Crystal & Symmetry & Functional & ΔE_f [eV per atom] \\
\hline
LiSn2S4 & Fd-3m & r2SCAN+rVV10 & -0.71 \\
Pb2FeRuO6 & I4mm & HSE & -1.17 \\
tin arsenide & R-3m & HSE & -0.04 \\
Nb2Ge & Cmce & r²SCAN & -0.43 \\